Computed values

a mean-field microkinetic model on RPBE//rev-vdW-DF2 (worse than guessing on published processes) predicts that Ru thermal ALD on the Ru(10-11) surface with Ru(acac)3 as the precursor and CH3OH as the co-reactant (doses: 10 Pa for 2 s then 100 Pa for 10 s, with 5 s purges, acac: acetylacetonate) (remark: this model missed its lab check; the precursor already loosens a ligand as it lands; the model has no sink for the precursor's carbon, so any that stays limits growth; no growth of Ru; that may be false, as this functional puts deposition too far uphill) has a net Ru growth per cycle at 100 °C of 0.00 atoms/nm², a net Ru growth per cycle at 200 °C of 0.00 atoms/nm², a net Ru growth per cycle at 300 °C of 0.00 atoms/nm² and a net Ru growth per cycle at 400 °C of 0.00 atoms/nm².